Calculations on In substituting for Ga in rock-salt GaTe (space group Fm-3m) (1 in 27) with HSE06 (remark: doubtful) yield an energy of substitution of -0.19 eV.

With r2SCAN+SOC, we obtain for Al substituting for Si (site 1 of 6) in PdNi2Si3 (space group P4mm) (1 in 24) (remark: doubtful: it includes the strain energy of another functional's geometry) an energy of substitution of -0.89 eV.

Calculations on Se substituting for Sb in Ga4NP2Sb (space group Pmm2) (1 in 4) with PBEsol yield an energy of substitution of -1.19 eV.

With r2SCAN+SOC, we obtain for Bi incorporated on the Sb sublattice (site 1 of 2) in Sb5Sc8Sn (space group I-4, tetragonal) (1-in-10 replacement) (remark: doubtful: it includes the strain energy of another functional's geometry) an energy of substitution of 0.73 eV.

Calculations on Pd substituting for Ru in CaRuRhC2 (space group I-4m2) (1 in 5) with LDA (remark: doubtful: it includes the strain energy of another functional's geometry) yield an energy of substitution of 0.65 eV.

With PBEsol, we obtain for Au substituting for Ir in B2 IrAl (space group Pm-3m) (1 in 16) an energy of substitution of 2.08 eV.

Calculations on As incorporated on the S sublattice (site 1 of 3) in MgS3Te3Zn5 (space group P3m1, trigonal) (1-in-9 replacement) with PBEsol yield an energy of substitution of 1.70 eV.

Calculations on Bi incorporated on the Si sublattice in La4SbSi2 (space group I-42d, tetragonal) (1-in-8 replacement) with PBEsol yield an energy of substitution of -0.68 eV.

Calculations on Ga substituting for W (site 1 of 3) in W3VS7Te (space group P3m1) (1 in 12) with PET-OMat-S (machine-learned potential) (remark: doubtful: it includes the strain energy of another functional's geometry) yield an energy of substitution of 3.91 eV.

With PBEsol, we obtain for Br incorporated on the Se sublattice (next to 2 Cu and 2 Rh) in Cu2RhSe4 (space group P2/m, monoclinic) (1-in-16 replacement) an energy of substitution of 0.10 eV.

Calculations on Mg substituting for Pt in Pt2Al3 (space group P-3m1) (1 in 18) with HSE06 (remark: doubtful: it includes the strain energy of another functional's geometry) yield an energy of substitution of 3.32 eV.

With HSE06, we obtain for Ga substituting for Sn in SnGe3 (space group I-42d) (1 in 8) an energy of substitution of 0.15 eV.

Calculations on Nb incorporated on the Ti sublattice in L12 Pd3Ti (1-in-8 replacement) with PBEsol yield an energy of substitution of 1.37 eV.

With r2SCAN+rVV10, we obtain for Pb incorporated on the Hf sublattice (site 1 of 2) in Hf2N6Nb3Ta (space group P3m1, trigonal) (1-in-8 replacement) an energy of substitution of 7.39 eV.

Calculations on As incorporated on the C sublattice (site 1 of 3) in B4C (space group Cm, monoclinic) (1-in-12 replacement) with HSE06 (remark: doubtful: it includes the strain energy of another functional's geometry) yield an energy of substitution of 4.40 eV.

Calculations on Pb incorporated on the Ga sublattice (12-fold site) in Cu4Ga6La (space group P-6m2, hexagonal) (1-in-18 replacement) with r²SCAN yield an energy of substitution of 1.30 eV.

With HSE06, we obtain for Zn incorporated on the Sn sublattice (site 1 of 2) in Ag12AuSn3 (space group Amm2, orthorhombic) (1-in-6 replacement) an energy of substitution of 0.04 eV.

Calculations on P incorporated on the N sublattice in Ca2N (space group R-3m, rhombohedral) (1-in-16 replacement) with PBEsol yield an energy of substitution of 0.64 eV.

Calculations on Si incorporated on the In sublattice (site 2 of 2) in AlIn4Sb5 (space group F222, orthorhombic) (1-in-12 replacement) with HSE06 (remark: doubtful) yield an energy of substitution of 1.76 eV.

With LDA, we obtain for Se substituting for O in α-PbO2-type GeO2 (space group Pbcn) (1 in 16) (remark: doubtful: it includes the strain energy of another functional's geometry) an energy of substitution of 6.87 eV.

Calculations on Nb incorporated on the W sublattice (site 3 of 3) in MoS2Te6W3 (space group Pmm2, orthorhombic) (1-in-6 replacement) with PET-MAD-S 1.6 (machine-learned potential) (remark: doubtful: it includes the strain energy of another functional's geometry) yield an energy of substitution of -1.41 eV.

Calculations on Ru incorporated on the Co sublattice (site 2 of 2) in CaCo2P2 (space group P3221, trigonal) (1-in-12 replacement) with GAM (remark: doubtful: it includes the strain energy of another functional's geometry) yield an energy of substitution of -0.22 eV.

Calculations on Bi incorporated on the Ta sublattice in Pt3S2Se8Ta2 (space group P-1, triclinic) (1-in-4 replacement) with HSE06+D3(BJ) yield an energy of substitution of 2.68 eV.

With GAM, we obtain for Br incorporated on the B sublattice in AlB2-type B2V (1-in-16 replacement) an energy of substitution of 13.66 eV.